Computed values

1. clean W(110), reaction Ru(EtCp)(NC4H4) → C11H12NRu* + H* (by C-H scission; Ru(EtCp)(NC4H4) = (ethylcyclopentadienyl)(pyrrolyl)ruthenium), 1.13 nm² surface unit cell: RPBE//r²SCAN+rVV10 (remark: r2SCAN+rVV10 missed its lab check on barriers; crowded by its periodic images; the adsorbed molecule has a nearly broken bond) activation barrier (from the adsorbed state) 1.22 eV
2. amorphous InGaZnO4, O atom (bonded to 1 In, 1 Ga and 2 Zn; 3.18 Å from the defect) at an O vacancy (charge 0; the missing O was bonded to 1 In and 2 Zn; nearest metals Zn at 1.9 Å, In at 1.9 Å, Zn at 2.3 Å, Ga at 2.8 Å and Ga at 3.0 Å): HSE06 on r²SCAN geometries (remark: such values missed their lab check; a learned potential made the glass) quadrupole coupling C_Q of ¹⁷O -2.53 MHz
3. *MoO2Br → *MoO2 + *Br over Mo(111): harmonic transition-state theory on r²SCAN+rVV10//rev-vdW-DF2 (remark: the same calculation in rev-vdW-DF2 missed its lab check on barriers) log10 of the forward rate constant in s⁻¹ (200 °C) 9.8, log10 of the forward rate constant in s⁻¹ (300 °C) 10.3, log10 of the forward rate constant in s⁻¹ (400 °C) 10.6, log10 of the backward rate constant in s⁻¹ (300 °C, per site at unit coverages) 7.8
4. the aqueous cleavage of the Si-O bond of Si(OSiH3)(OH)2-OSiH3 (a cluster model of SiO2) by OH⁻, 3 further explicit waters, etchant at 1 mol/L, associative path: PBE0-D3(BJ)/SMD//B3LYP-D4 (remark: this method missed its lab check; the change with temperature is unreliable) log10 of the Eyring rate per bond in s⁻¹ (80 °C, 1 mol/L of etchant) 3.5